Simulation summary

| compound | space group | system | observed | theory | remark | net magnetization [μB/atom] |
|---|---|---|---|---|---|---|
| Fe5Ga | Cmmm | +0.8% (001) biaxial strain | - | MS-PBEl | - | 2.1 |
| Mn3NiAs | P-4m2 | - | - | r²SCAN | - | 0.0 |
| L12 MnPt3 | Pm-3m | +0.8% biaxial strain in the (110) plane | unstrained MnPt3 (Cu3Au type, Pm-3m): saturation moment per atom = 1.03 μB (77 K) | r2SCAN+rVV10 | - | 1.2 |
| Ba2VSbO6 | Fm-3m | - | - | r2SCAN+SOC | - | 0.2 |
| VTi3 | Fm-3m | - | - | r²SCAN | - | 1.4 |
| Rh3NiGa2 | P-3m1 | strained +2.25% in shear between [0001] and [11-20] | - | vdW-DF-cx | - | 0.2 |
| MnCoB | Ima2 | - | - | r²SCAN | - | 1.4 |
| ordered VI0.25Br1.75 | P3m1 | - | - | LDA | not the ground state | 1.0 |
| VMoSe3Te | P3m1 | - | - | HSE06 | - | 0.2 |
| L10 MnPd | P4/mmm | +1% biaxial strain in the (001) plane, other dimensions held | - | r²SCAN | - | 0.0 |
| MnGa2In6 | P-62m | - | - | HSE06 | - | 0.5 |
| Eu2FeH6 | Fm-3m | +0.5% (001) biaxial strain | - | LC-ωPBE | - | 1.6 |